triclinic O9 Y1 Zr4 in P1, P = 10 GPa by r²SCAN => calculated band gap 0.00 eV
orthorhombic Ag1 Ge1 La1 Mg1 Si1 in C222_1 by LDA => calculated band gap 0.00 eV
MgCuTe2 in Amm2, on the lattice of MgAgTe2 by r²SCAN => calculated band gap 0.00 eV
tetragonal In2 Zn1 in I4/mcm, in the unit cell of AgIn2 by HSE06 => calculated band gap 0.00 eV
CdSe in P3121 by BLYP => calculated band gap 0.00 eV; vs observed: CdSe (hexagonal, P63mc): band gap = 1.7 eV
pyrite-type SiN2 by HSE06 => calculated band gap 6.76 eV
tetragonal Rh3 W1 in I4/mmm, P = 5 GPa by optB86b-vdW => calculated band gap 0.00 eV
Mg3GaC in Pm-3m by HSE06 => calculated band gap 0.00 eV
stannite Ag2ZnGeS4 by HSE06 => calculated band gap 1.73 eV; vs observed: band gap = 2.5 eV (tetragonal)
orthorhombic ordered BaS0.2Se0.8 in Immm, uniaxial [010] strain of +2.4% by HSE06 => calculated band gap 2.87 eV
tetragonal Fr1 Ga1 O2 in I-42d by AM05 => calculated band gap 2.84 eV
Zr2GaSb3 in P-4m2, +2.4% shear strain between [100] and [001] by HSE06 => calculated band gap 0.00 eV